Within optB88-vdW//rev-vdW-DF2, SiH4* dissociation into SiH3* and H* on the Si-terminated (112) surface of tetragonal MoSi2 with 9.7 preadsorbed F atoms per nm² (lateral cell area: 1.24 nm²) (remark: not checked against measurements; the surface itself rearranges; may include a further rebuilding of the surface) is found to have a reaction energy E_rxn, non-interacting separate adsorbates of 0.13 eV.
the reaction Rh(C2H4)(Cp)* → Rh(Cp)* + C2H4* on Rh(100) was studied in rev-vdW-DF2 (remark: this method puts whole depositions too far uphill; a bond is so stretched that an adsorbate may be little more than its pieces; a pose with a barely broken bond is lower), where its reaction energy E_rxn, non-interacting separate adsorbates equals 0.23 eV.
Within RPBE//rev-vdW-DF2, the reaction BH2OC(CF3)(CHC(CF3)(O))* → hfac* + BH2* on Ir(111) (hfac: hexafluoroacetylacetonate) (remark: not checked against measurements; a bond is so stretched that an adsorbate may be little more than its pieces; a lower, chelated state may have been missed) is found to have a reaction energy E_rxn, non-interacting separate adsorbates of 0.35 eV.
Within r2SCAN+rVV10//rev-vdW-DF2, the dissociation of adsorbed HCOOH into adsorbed CHOH and O on C2H5-precovered Ru(0001) (4.9 C2H5 per nm²) (lateral cell area: 1.02 nm²) (remark: not checked against measurements; the layer rearranges into a higher form than its reference, and a lower one may exist; an adsorbed state may be short-lived; the layer has a lower arrangement that the search missed; the search may have missed a lower arrangement of the layer) is found to have a reaction energy E_rxn, non-interacting separate adsorbates of -0.46 eV.
the reaction Ni(dmap)2* → Ni(CH3N(CH3)CH2C(CH3)O)(dmap)* + H* on Al-terminated NiAl(100) (dmap: 1-dimethylamino-2-propoxide) was studied in rev-vdW-DF2 (remark: this method puts whole depositions too far uphill; a bond is so stretched that an adsorbate may be little more than its pieces; close to its periodic image, so may depend on the cell's size), where its reaction energy E_rxn, non-interacting separate adsorbates equals 0.04 eV.
Within RPBE//rev-vdW-DF2, decomposition of surface-bound SiH2OC(CH3)(CHC(CH3)(O)) to adsorbed acetylacetonate and adsorbed SiH2 on platinum (111) (acac: acetylacetonate) (remark: not checked against measurements) is found to have a reaction energy E_rxn, non-interacting separate adsorbates of 0.37 eV.
the dissociation of adsorbed SiH4 into adsorbed SiH3 and H on N(CH3)2-precovered Mo(110) (2.7 N(CH3)2 per nm²) (lateral cell area: 1.12 nm²) was studied in RPBE//rev-vdW-DF2 (remark: not checked against measurements; an adsorbed state may be short-lived; it may split as it lands), where its reaction energy E_rxn, non-interacting separate adsorbates equals -0.40 eV.